Crystal, Symmetry, Case, Method, Result
AgSbO3, C2/m, -, hybrid DFT (HSE06), unit-cell edge length a 5.397 angstrom; unit-cell edge length b 9.182 angstrom; c lattice constant 6.277 angstrom
AgSr4, Pm-3m, -, DFT (r2SCAN), unit-cell edge length a 6.287 angstrom
Pd5MgTe, P4/mmm, "chlorine incorporated on the tellurium sublattice, 1 in every 4 substituted", DFT (r2SCAN), unit-cell edge length a 4.011 angstrom; c lattice constant 7.325 angstrom; average distance from the dopant site to its 8 nearest neighbors 2.659 angstrom; ΔV/V (per-atom volumes) -0.776 %
TaSi3C4, P3m1, "boron incorporated on the carbon sublattice (site 3 of 4), 1 in every 16 substituted", DFT (r2SCAN), unit-cell edge length a 3.178 angstrom; c lattice constant 10.52 angstrom; average distance from the dopant site to its 4 nearest neighbors 1.949 angstrom; ΔV/V (per-atom volumes) 1.265 %
Ta3BaK2O9, P-3m1, "niobium incorporated on the tantalum sublattice (site 2 of 2), 1 in every 6 substituted", DFT (r2SCAN), unit-cell edge length a 5.695 angstrom; c lattice constant 6.984 angstrom; average distance from the dopant site to its 6 nearest neighbors 2.036 angstrom; ΔV/V (per-atom volumes) 0.207 %
NiPd3PtFe5, P4mm, -, DFT (r2SCAN), unit-cell edge length a 2.688 angstrom; c lattice constant 18.37 angstrom; calculated density 10.66 g/cc; mean nearest-neighbour (NN) spacing 2.626 angstrom; minimum atomic pair distance r_min 2.513 angstrom
Hf3Zr2S6Se4, Cm, -, r2SCAN+D3(BJ), unit-cell edge length a 31.93 angstrom; unit-cell edge length b 3.687 angstrom; c lattice constant 6.039 angstrom; calculated density 5.728 g/cc; mean nearest-neighbour (NN) spacing 2.570 angstrom; conventional unit cell angle β 90.61 deg
Sc3Sb2Te, C2/m, "Sn substituting for Sb, 1 in 10", DFT (r2SCAN), unit-cell edge length a 7.204 angstrom; unit-cell edge length b 12.50 angstrom; c lattice constant 4.161 angstrom; average distance from the dopant site to its 6 nearest neighbors 2.900 angstrom; ΔV/V (per-atom volumes) 0.088 %
HgZnSTe, P2, "Bi substituting for Te (next to 1 Hg and 3 Zn), 1 in 6", r2SCAN+D3(BJ), unit-cell edge length a 7.426 angstrom; unit-cell edge length b 4.158 angstrom; c lattice constant 9.608 angstrom; average distance from the dopant site to its 4 nearest neighbors 2.781 angstrom; ΔV/V (per-atom volumes) 1.575 %
TeAsI, C2/m, "antimony incorporated on the arsenic sublattice, 1 in every 12 substituted", r2SCAN+D3(BJ), unit-cell edge length a 13.77 angstrom; unit-cell edge length b 4.077 angstrom; c lattice constant 9.128 angstrom; average distance from the dopant site to its 5 nearest neighbors 3.012 angstrom; ΔV/V (per-atom volumes) 1.046 %
La2Pd3InSn4, P-4m2, -, DFT (r2SCAN), unit-cell edge length a 4.534 angstrom; c lattice constant 11.50 angstrom
TiZr2Hf3N6, P-3m1, -, DFT (r2SCAN), unit-cell edge length a 3.184 angstrom; c lattice constant 15.62 angstrom
InNiRh2C, P4/mmm, -, DFT (r2SCAN), unit-cell edge length a 4.074 angstrom; c lattice constant 3.886 angstrom
RhNi2Al3, P4/mmm, "Ag substituting for Ni, 1 in 8", DFT (r2SCAN), unit-cell edge length a 2.920 angstrom; c lattice constant 8.871 angstrom; average distance from the dopant site to its 8 nearest neighbors 2.612 angstrom; ΔV/V (per-atom volumes) 2.772 %
CrV3, P4/mmm, "niobium incorporated on the vanadium sublattice (14-fold site), 1 in every 24 substituted", DFT (r2SCAN), unit-cell edge length a 2.938 angstrom; c lattice constant 5.965 angstrom; average distance from the dopant site to its 14 nearest neighbors 2.770 angstrom; ΔV/V (per-atom volumes) 1.208 %
stannite CdCu2GeTe4, -, "mercury incorporated on the copper sublattice, 1 in every 8 substituted", DFT (r2SCAN), unit-cell edge length a 6.241 angstrom; c lattice constant 12.13 angstrom; average distance from the dopant site to its 4 nearest neighbors 2.821 angstrom; ΔV/V (per-atom volumes) 3.015 %